Computed values

Calculations on LaCuFeO4(O2) in P1, no. 1 with r2SCAN+U yield a calculated direct-gap volume deformation potential a_V of 1.82 eV, a d ln μ/d ln V of the magnetic moment μ of 0.13 and a B of 66.7 GPa.
With r2SCAN meta-GGA, we obtain for Cd3(SeO3)2(SeO4) in P21, no. 4 a calculated direct-gap volume deformation potential a_V of -1.36 eV and a B of 48.2 GPa.
Calculations on BaAlSbS4 in P21/m, no. 11 with r2SCAN+rVV10 yield a calculated direct-gap volume deformation potential a_V of 0.76 eV and a B of 17.9 GPa.
Calculations on AgF3 in Pnma, no. 62 with r2SCAN meta-GGA yield a calculated direct-gap volume deformation potential a_V of -1.62 eV, a d ln μ/d ln V of the magnetic moment μ of -2.85 and a B of 12.8 GPa.
Calculations on Ba4Cr2TaS9 in P321, no. 150 with r2SCAN meta-GGA yield a calculated direct-gap volume deformation potential a_V of 0.63 eV, a d ln μ/d ln V of the magnetic moment μ of 0.47 and a B of 53.0 GPa.
With r2SCAN meta-GGA, we obtain for Cu4P3Se4 in P-1, no. 2 a calculated direct-gap volume deformation potential a_V of 0.17 eV and a B of 39.2 GPa.
With r2SCAN meta-GGA, we obtain for AgGa2O2(AsO4) in C2/c, no. 15 a calculated direct-gap volume deformation potential a_V of 0.93 eV and a B of 88.4 GPa.
Calculations on NaBeB3O6 in Pna21 with r2SCAN meta-GGA yield a calculated direct-gap volume deformation potential a_V of -2.79 eV and a B of 28.1 GPa.
With r2SCAN+U, we obtain for Co3Fe(PO4)4 in Pm, no. 6 a calculated direct-gap volume deformation potential a_V of -1.00 eV, a d ln μ/d ln V of the magnetic moment μ of 0.03 and a B of 60.2 GPa.
With r2SCAN+U, we obtain for Mn5W(PO4)6 in P1 a calculated direct-gap volume deformation potential a_V of -1.13 eV, a d ln μ/d ln V of the magnetic moment μ of 0.09 and a B of 96.0 GPa.
With r2SCAN meta-GGA, we obtain for CaNb2O6 in P-31m, no. 162 a calculated direct-gap volume deformation potential a_V of -0.63 eV and a B of 96.3 GPa.
With r2SCAN+rVV10, we obtain for Ga4GeSb2Te in I-42m, no. 121 a calculated direct-gap volume deformation potential a_V of -5.94 eV and a B of 55.5 GPa.
With r2SCAN+U+rVV10, we obtain for Rb4Mn3Cl10 in I4/mmm, no. 139 a calculated direct-gap volume deformation potential a_V of 0.06 eV, a d ln μ/d ln V of the magnetic moment μ of 0.09 and a B of 31.0 GPa.
With r2SCAN+U, we obtain for Cu2NiO3 in Pmmn, no. 59 a calculated direct-gap volume deformation potential a_V of 0.04 eV, a d ln μ/d ln V of the magnetic moment μ of 0.12 and a B of 116 GPa.
With r2SCAN+U, we obtain for BiNiIrO6 in P42nm, no. 102 a calculated direct-gap volume deformation potential a_V of -6.20 eV, a d ln μ/d ln V of the magnetic moment μ of 0.37 and a B of 167 GPa.
Calculations on AgRuO3 in R-3 with r2SCAN meta-GGA yield a calculated direct-gap volume deformation potential a_V of 2.18 eV, a d ln μ/d ln V of the magnetic moment μ of 0.37 and a B of 102 GPa.
Calculations on C13H9CdN5S5 in P-1 with r2SCAN+rVV10 yield a calculated direct-gap volume deformation potential a_V of -0.49 eV and a B of 9.8 GPa.
Calculations on SrAgTaS4 in P21/m, no. 11 with r2SCAN+rVV10 yield a calculated direct-gap volume deformation potential a_V of 2.48 eV and a B of 27.7 GPa.
Calculations on Cs2Bi2MnS5 in Pnma, no. 62 with r2SCAN+rVV10 yield a calculated direct-gap volume deformation potential a_V of -0.30 eV, a d ln μ/d ln V of the magnetic moment μ of 0.04 and a B of 33.1 GPa.
Calculations on Bi2Ti2O7 in C2/m, no. 12 with r2SCAN meta-GGA yield a calculated direct-gap volume deformation potential a_V of -1.42 eV and a B of 30.6 GPa.
With r2SCAN+U, we obtain for MnGa4O8 in C2/m a calculated direct-gap volume deformation potential a_V of -3.55 eV, a d ln μ/d ln V of the magnetic moment μ of 0.32 and a B of 156 GPa.
Calculations on CsDyCdSe3 in Cmcm, no. 63 with r2SCAN+rVV10 (remark: 4f levels left out) yield a calculated direct-gap volume deformation potential a_V of -1.09 eV and a B of 26.2 GPa.
With r2SCAN+rVV10, we obtain for MnTi2S6 in C2/m, no. 12 a calculated direct-gap volume deformation potential a_V of 2.26 eV, a d ln μ/d ln V of the magnetic moment μ of 0.23 and a B of 30.6 GPa.
Calculations on La2Ti2O7 in C2/m, no. 12 with r2SCAN meta-GGA yield a calculated direct-gap volume deformation potential a_V of 0.34 eV and a B of 81.5 GPa.
With r2SCAN meta-GGA, we obtain for Er(ClO4)3·H2O in P-1, no. 2 (remark: 4f levels left out) a calculated direct-gap volume deformation potential a_V of -1.68 eV and a B of 20.4 GPa.
With r2SCAN meta-GGA, we obtain for Ag2BO2F in Cmcm, no. 63 a calculated direct-gap volume deformation potential a_V of -5.62 eV and a B of 10.5 GPa.
Calculations on BaTi2O5 in Pnma, no. 62 with r2SCAN meta-GGA yield a calculated direct-gap volume deformation potential a_V of 1.02 eV and a B of 99.0 GPa.
With r2SCAN+rVV10, we obtain for AgAlCr4Te8 in F-43m, no. 216 a calculated direct-gap volume deformation potential a_V of 2.73 eV, a d ln μ/d ln V of the magnetic moment μ of 0.62 and a B of 59.3 GPa.
Calculations on BaY2Si2S8 in Cc with r2SCAN meta-GGA yield a calculated direct-gap volume deformation potential a_V of -0.10 eV and a B of 43.7 GPa.
Calculations on LiPdPaTe3 in P21/m, no. 11 with r2SCAN+rVV10 yield a calculated direct-gap volume deformation potential a_V of 2.39 eV and a B of 28.8 GPa.
With r2SCAN meta-GGA, we obtain for KNbS2 in P63/mmc, no. 194 a calculated direct-gap volume deformation potential a_V of -2.94 eV and a B of 77.5 GPa.
With r2SCAN+rVV10, we obtain for C9H7N7 in Pc, no. 7 a calculated direct-gap volume deformation potential a_V of 0.59 eV and a B of 16.6 GPa.